DFT results

According to r²SCAN+rVV10, the reaction Hf(hfac)3* + F* + Hhfac(g) → Hf(hfac)4* + HF(g) at a top Hf atom (originally bonded to 6 F; already out on the surface, 6.3 Å from its lattice site) on fluorinated (-111) facet of m-HfO2 carrying 18.3 F per square nanometre (in a rebuilt form of the surface, 1.31 nm² cell) (remark: not checked against measurements; crowded by its periodic images; the surface has many rebuilt forms, and lower ones may exist; the surface is metastable, as it has a lower form) has a ΔE_uptake of the ligand of 0.17 eV.

At the HSE06 ΔSCF on r²SCAN+rVV10 geometries level, a surface O atom (bonded to 2 H and Ta; donating an H bond to O; 2.1 Å below the adsorbate-free surface's top heavy atom) beside reacted acetic acid (split into C2H3O2 (on Ta) and H (on O)) on amorphous Ta2O5 with 4.7 OH per nm² (coverage 0.79 per nm²) (remark: its lab check passed, but had no case like this; one small patch, and a learned potential made the glass; the surface is metastable, as it has a lower form; other products may be lower) shows an O 1s BE (vs. E_vac of the adsorbate-free surface, one-point calibration to experiment) of 538.12 eV and an O 1s BE shift from the substrate signal of 2.80 eV.

According to GGA-PBEsol, Mn diffusion along the coincidence interface of Cu(111) with bcc Ta(110) (matched at 14:10 surface cells, rotated by 10.2°, Ta strained by 3.1% and -2.7%) (remark: the same calculation in r2SCAN missed its lab check; an idealized interface; may depend on the cell's width) has an E_m of the substitutional Mn–Cu vacancy pair along [-101] of 1.22 eV and an E_m of the substitutional Mn–Cu vacancy pair along [1-21] of 1.22 eV.

At the r²SCAN+rVV10 level, a short-circuited capacitor of tetragonal P4mm KNbO3(001) with Co-terminated CoAl(001) electrodes (16 cation planes thick, ending in NbO2 below and KO above, CsCl-type CoAl strained to fit the film, abrupt single-domain model, polarized toward the top interface, reached by spontaneous reversal from the opposite polarity, at the interface that the polarization points away from) (remark: not checked against measurements) shows an interfacial O–Co contact density (O in the film, Co in the electrode) of 12.7 per nm², a length of the shortest contact between oxygen in the film and cobalt in the electrode of 1.89 Å, an average O(film)–Co(electrode) bond length of 1.89 Å, an interfacial Nb–Co contact density (Nb in the film, Co in the electrode) of 25.4 per nm², a length of the shortest contact between niobium in the film and cobalt in the electrode of 2.78 Å and an average Nb(film)–Co(electrode) bond length of 2.78 Å.